Computed values

LiLa2O3H (Immm) by MS-PBEl → directional harmonic mean hole mass ⟨1/mh*⟩⁻¹ 0.975 mₑ
L12 CrPd3, (001) in-plane biaxial strain of +1.6% by r²SCAN+rVV10 → density of states within about 0.4 eV of the Fermi energy 1.090 states/eV per atom, max. atomic spin moment ms 3.548 Bohr magnetons, E_strain 3.415 meV atom⁻¹, mean in-plane normal stress in the tension-positive convention 2.282 GPa
Ru2Al3 (I4/mmm, no. 139), (001) plane strained biaxially by -1.5%, remaining dimensions unchanged by DFT (PBEsol) → density of states within about 0.2 eV of the Fermi energy 0.277 states/eV per atom, E_strain 9.543 meV atom⁻¹, mean in-plane normal stress in the tension-positive convention -7.619 GPa
AgCuIn (P-6m2, no. 187) by LAK (remark: doubtful: it includes the strain energy of another functional's geometry) → enthalpy of formation 0.1 eV/atom
BaLuTe2F (P4/mmm, no. 123) by WC → C33 140.0 GPa, C44 19.40 GPa, νH 0.257, aggregate compressional wave velocity VP 3.825 km/s, vt (polycrystal) 2.188 km/s, Debye characteristic temperature from elastic data 233.5 K
LiTiCoSn (F-43m, no. 216) by PET-OMat-S (machine-learned potential) → aggregate compressional wave velocity VP 5.525 km/s, vt (polycrystal) 3.124 km/s, Debye characteristic temperature from elastic data 426.0 K
Zr2PtS6 (P-3m1, no. 164) by HSE06+D3(BJ) → computed Eg 0.9 eV
AgCu8In3 (R3m, no. 160) by PET-OMat-S (machine-learned potential) → V/N 15 Å³/atom